- slab of Ge(111) whose top-layer atoms are each capped with one H, etch step (*Ge)Ge(OH)3 + H2O(g) + NH3(g) → *GeH + Ge(OH)4(g) + NH3(g) (H2O breaking the last Ge-Ge back bond, with NH3 as the proton's relay; once the site has reacted with 2 H2O), cell area 1.25 nm²: rev-vdW-DF2//r2SCAN+rVV10 (remark: not checked against measurements) pre-reaction coadsorption energy of the two molecules (negative values indicate binding) -0.97 eV
- Ir(111)-(2×2)-O (θ = 1/4, fcc sites), N atom (bonded to H and 2 C, and to Ir of the surface; donating an H bond to O) of intact adsorbed HNEt2, surface coverage 0.98 nm⁻²: RPBE ΔSCF on r2SCAN+rVV10 geometries (remark: not checked against measurements) core-level N 1s binding-energy shift (relative to N bonded to H and 2 C in gaseous HNEt2, after adding the adsorbate-free surface's work function) 0.46 eV